DFT results

hybrid DFT (HSE06) run on an O vacancy with 2 N in place of 2 O beside it near the interface of amorphous Al2O3 on amorphous In3GaZn2O8, 0.4 Å into the amorphous In3GaZn2O8 from interface 1 (remark: one site in one model; a metastable level; the glass itself may hold the carrier; an unsure charge correction; this method missed its lab check) finished: (+4/+3) charge transition level above the a-In3GaZn2O8 VBM = 2.17 eV
DFT (r2SCAN) run on an O vacancy with added H near the interface of amorphous HfO2 on amorphous In3GaZn2O8, 0.5 Å into the amorphous In3GaZn2O8 from interface 1 (remark: one site in one model; one charge is only metastable; the passivant doesn't stay bonded at the defect; the same calculation in HSE06 missed its lab check) finished: (+3/+2) charge transition level above the a-In3GaZn2O8 VBM = 1.26 eV